- GaAlSb2 (P-4m2): rSCAN mean electron effective mass 0.13 m_e
- rhombohedral KLaTe2 (R-3m, #166): PBEsol+D3(BJ) mean electron effective mass 0.54 m_e
- diamond (C), +2% biaxial strain in the (001) plane: revPBE mean electron effective mass 0.40 m_e; vs experiment: unstrained C (diamond, Fd-3m): electron mass 0.386 m_e (single crystal, conductivity, time-resolved cyclotron resonance)
- cubic Nb4Fe4SbAs3 (P-43m, #215): DFT-PBEsol mean electron effective mass 0.29 m_e
- tetragonal SrMoSe4 (I4_1/a, #88): DFT-PBE mean electron effective mass 0.75 m_e
- Sr2ZnN2 (I4/mmm), +2.25% biaxial strain in the (001) plane, other dimensions held: DFT-PBEsol mean electron effective mass 0.31 m_e
- rock-salt CaSe (Fm-3m), -2% biaxial strain in the (001) plane: AM05 (remark: doubtful) mean electron effective mass 0.36 m_e
- matlockite-type BaFCl (P4/nmm): DFT-PBEsol mean electron effective mass 0.55 m_e
- zinc-blende InP (F-43m), -1% biaxial strain in the (111) plane: DFT-PBEsol mean electron effective mass 0.05 m_e; vs experiment: unstrained InP (F-43m): electron mass 0.077 m_e (at Γ)
- tetragonal perovskite PbTiO3, +2% biaxial strain in the (001) plane, other dimensions held: vdW-DF2 (remark: doubtful) mean electron effective mass 0.90 m_e
- zinc-blende BeSe (F-43m): TASK mean electron effective mass 0.33 m_e
- MgO, -2.4% biaxial strain in the (111) plane: LAK mean electron effective mass 0.38 m_e
- chalcopyrite-type ZnGeP2: DFT-PBE (remark: doubtful) mean electron effective mass 0.35 m_e
- SnZrSe4 (I-4): DFT-PBEsol mean electron effective mass 0.68 m_e
- tetragonal LiBGeO4 (I-4, #82), -0.8% biaxial strain in the (001) plane: r2SCAN+rVV10 mean electron effective mass 0.58 m_e
- cubic ZnO (F-43m, #216), at 5 GPa: GLLB-SC mean electron effective mass 0.23 m_e; vs experiment: ZnO (phase not stated) at ambient pressure: electron mass 0.27 m_e (4 K)
- antifluorite Li2Se: r2SCAN+D4 mean electron effective mass 0.37 m_e
- cubic Rb2SiF6 (Fm-3m, #225): DFT-PBEsol mean electron effective mass 0.53 m_e
- hexagonal BAs (P-6m2, #187): DFT (LDA) mean electron effective mass 0.35 m_e
- KCaF3 (Pm-3m): DFT-r2SCAN mean electron effective mass 0.56 m_e
- 2H-SnS2 (P-3m1), -3% biaxial strain in the (0001) plane, other dimensions held: PBE+D3(BJ) mean electron effective mass 0.35 m_e
- tetragonal GaAl2N3 (I-4m2, #119): DFT-PBE (remark: doubtful) mean electron effective mass 0.26 m_e
- fluorite CaF2, +2% biaxial strain in the (111) plane: GLLB-SC mean electron effective mass 0.62 m_e
- InBPSb (R3m): DFT-PBEsol mean electron effective mass 0.32 m_e